| crystal | case | functional | remark | result |
|---|---|---|---|---|
| Ge substituted at the Zr position in non-crystalline Zr41Si11N48 | site average | PBEsol on r2SCAN geometries | not checked against measurements; a learned potential made the glass; other atoms move most in some hops; some hops differ from the host atom's; sites were chosen for an easy hop of the host's atom | excess activation energy of vacancy-mediated hopping over Zr's own (hop barrier difference less vacancy binding) -1.32 eV |
| gas-phase ligand-exchange reaction NbHCl4 + SiH4 → NbH2Cl3 + SiH3Cl | - | transition-state theory with Eckart tunneling on ωB97M-V//ωB97X-D3(BJ) | not checked against measurements | log₁₀ reaction probability per collision (100 °C, high-pressure limit) -15.8; log₁₀ reaction probability per collision (200 °C, high-pressure limit) -13.4; log₁₀ reaction probability per collision (300 °C, high-pressure limit) -11.8; log₁₀ reaction probability per collision (400 °C, high-pressure limit) -10.7 |
| the gas-phase abstraction Cu(Me-amd) + NH2 → Cu(CH3NC(CH2)NCH3) + NH3 | Me-amd: N,N'-dimethylacetamidinate | PW6B95-D3(BJ)//ωB97X-D3(BJ) | the same calculation in ωB97M-V missed its lab check on transition metals' reaction enthalpies | reaction enthalpy ΔH_r (298 K) -45.9 kJ mol⁻¹ |
| gas-phase conversion of MoCl2F4 to MoCl3F3 via protonolysis by HCl with release of HF | - | transition-state theory with Eckart tunneling on ωB97M-V//ωB97X-D3(BJ) | this method missed its lab check on rates | log10(k_∞/cm³ molecule⁻¹ s⁻¹) at 100 °C -25.7; log10(k_∞/cm³ molecule⁻¹ s⁻¹) at 200 °C -23.1; log10(k_∞/cm³ molecule⁻¹ s⁻¹) at 300 °C -21.4; log10(k_∞/cm³ molecule⁻¹ s⁻¹) at 400 °C -20.2 |